## Y6InBiO2 in Fm-3m
PBEsol results
DOS near E_F (about ±0.2 eV): 0.889 states/eV per atom

## AuPbBi in F-43m, at the lattice parameters of AuSnBi
MS0 results
DOS near E_F (about ±0.2 eV): 0.352 states/eV per atom
average electron speed at the Fermi level: 8.603 10⁵ m/s

## Y6AlGaN2 in Fm-3m
HSE06 results
DOS near E_F (about ±0.2 eV): 0.345 states/eV per atom

## YPtPdIn in F-43m
PBEsol results
DOS near E_F (about ±0.2 eV): 0.470 states/eV per atom
average electron speed at the Fermi level: 7.052 10⁵ m/s
G_Hill: 31.58 GPa
E_VRH: 87.64 GPa
C11: 155.2 GPa
C12: 117.3 GPa

## NbVMn2 in Fm-3m
r2SCAN results
remark: doubtful: a missing or small moment may come from starting with too little spin, or none
DOS near E_F (about ±0.2 eV): 0.344 states/eV per atom
average electron speed at the Fermi level: 3.881 10⁵ m/s
G_Hill: 113.7 GPa
E_VRH: 294.9 GPa
C11: 483.1 GPa
C12: 121.4 GPa

## IrCo7 in Fm-3m, on the lattice of IrRh7
r2SCAN results
DOS near E_F (about ±0.2 eV): 0.672 states/eV per atom
spin polarization P close to the Fermi level: -66.15 %
largest on-site spin moment: 2.108 μB

## In3GaNAs3 in R3m
PBEsol results
DOS near E_F (about ±0.2 eV): 0.134 states/eV per atom

## Al2B3As3Sb2 in Imm2, P = 4 GPa
optB88-vdW results
DOS near E_F (about ±0.2 eV): 0.092 states/eV per atom